First-principles data

Compound	Symmetry	System	Functional	Remark	Result	experiment
4H-SiC	P63mc	-	PBE	-	E_form -0.27 eV atom⁻¹	formation enthalpy = -66.6 kJ/mol (4H)
cotunnite (PbCl₂)	-	(010) surface plane, 6.7 Å thick film	PBEsol	-	electron affinity (EA) 4.54 eV	-
ScAl3N4	P3m1	(11-20) surface, 8.0 Å film	HSE06	-	calculated direct gap Eg,dir 3.572 eV	-
C11b Zr₂Pd(100) surface	-	8.3 Å thick film	EAM (force field)	-	surface energy γ 1.65 J/m^2	-
BN	P6̄m2, no. 187	neutral vacancy on the B sublattice (site 1 of 2), 36-atom supercell	rev-vdW-DF2	doubtful: the moment doesn't fit the electron count, so bands are partly filled on this k-mesh	net magnetic moment of the simulation cell (spin only) 1.729 μ_B; highest spin magnetic moment among all atomic sites 0.335 μ_B	-
SrCaTi₂O₆	Fm3̄m, no. 225	-	GW (G0W0 from PBE)	-	calculated band gap 3.52 eV	-
rhombohedral BiFeO₃	R3c, no. 161	-	PBEsol	-	calculated largest energy gap near the Fermi level 0.826 eV; calculated energy gap between occupied and unoccupied states 0.826 eV	-
galena (PbS)	Fm-3m	(001) surface, 18.1 Å film	PBE	-	VBM depth below vacuum 4.49 eV	PbS (Fm-3m): ionisation energy = 5 eV (photoemission threshold)
MoAl₁₂	Im3̄, no. 204	-	PBEsol	-	mean density of states in a window of roughly ±0.4 eV centred on EF 0.328 states/eV per atom	-
Sc₃InN₄(100) surface	I4/mmm, no. 139	9.0 Å thick film	PBEsol	-	electron affinity (EA) 2.79 eV	-
B2 NiAl(110) surface	Pm3̄m, no. 221	12.3 Å thick film	LDA	-	mean density of states in a window of roughly ±0.2 eV centred on EF 0.488 states/eV per atom	-
GaAl₃O₆	Cm, no. 8	N on the O site (site 1 of 6), on 1 of 18 sublattice sites	LDA	-	net magnetic moment of the simulation cell (spin only) 1 μ_B; highest spin magnetic moment among all atomic sites 0.884 μ_B	-